DFT results

Al14 Ca11 O32 (C2)
functional: DFT-r2SCAN
3p-projected electron count per Al site in the occupied bands: 0.7
occupied Al 3p band center relative to the valence band maximum: -2.98 eV
2p-projected electron count per O site in the occupied bands: 5.3
occupied O 2p band center relative to the valence band maximum: -1.99 eV

Ag1 Cr4 Mg1 Se8 (F-43m)
functional: DFT-r2SCAN
4d-projected electron count per Ag site in the occupied bands: 9.7
normalized first moment of the occupied Ag 4d projected density of states about EF: -3.65 eV
3d-projected electron count per Cr site in the occupied bands: 4.7
normalized first moment of the occupied Cr 3d projected density of states about EF: -1.97 eV
4p-projected electron count per Se site in the occupied bands: 4.7
normalized first moment of the occupied Se 4p projected density of states about EF: -2.70 eV

Au2 Hf3 Pt1 Zn3 (P-62m)
functional: DFT-r2SCAN
5d-projected electron count per Hf site in the occupied bands: 3.3
normalized first moment of the occupied Hf 5d projected density of states about EF: -2.62 eV
5d-projected electron count per Pt site in the occupied bands: 9.1
normalized first moment of the occupied Pt 5d projected density of states about EF: -3.82 eV
5d-projected electron count per Au site in the occupied bands: 9.4
normalized first moment of the occupied Au 5d projected density of states about EF: -5.83 eV

C16H12O2S (P-1)
functional: r2SCAN+rVV10
3p-projected electron count per S site in the occupied bands: 1.6
occupied S 3p band center relative to the valence band maximum: -7.15 eV